Simulation summary

| Crystal | Case | Method | Remark | Result |
|---|---|---|---|---|
| gas-phase reaction WH2Br3 + H2 → WH3Br2 + HBr | - | r2SCAN-D4//ωB97X-D3(BJ) | the same calculation in ωB97M-V missed its lab check on activation energies; the saddle lies below the separated products; strong spin-orbit coupling is left out | doublet TS enthalpy relative to isolated reactants (T = 298 K) 102.3 kJ/mol |
| gas-phase dissociation SnF(hmds) → Sn(hmds) + F | hmds: bis(trimethylsilyl)amido | B2GP-PLYP-D3(BJ)//ωB97X-D3(BJ) | not checked against measurements | bond dissociation energy D_0 5.23 eV |
| aqueous conversion of [Cu(C4H4O5)(H2O)3]⁻ (roughly seesaw, singlet, ligand bound by 1 carboxyl O, protonated at alcohol O) to [Cu(C4H4O5)(H2O)2]⁻ (T-shaped, singlet, ligand bound by 1 carboxyl O, protonated at alcohol O) | balanced by liquid water; ligand, in any protonation state: L-malate | LC-ωPBE-D3(BJ)/SMD//B3LYP-D4 with no outer waters | not checked against measurements | standard Gibbs free energy change at 25 °C 2.5 kJ/mol |
| monoclinic HfO2 | Ca–Cu complex (Ca_Hf–Cu_i), charge +2, spin 1/2, about C1 symmetry, nucleus: O with 2 Hf at 2.07 to 2.10 Å, 1 O at 2.30 Å and 1 Ca at 2.37 Å, with the most spin | r2SCAN on HSE06 geometries | in a test radical the isotropic part was over 25% off the all-electron value | ¹⁷O hyperfine coupling (Axx + Ayy + Azz)/3 -80.8 MHz; ¹⁷O anisotropic hfi parameter (A∥ − a)/2 -78.6 MHz |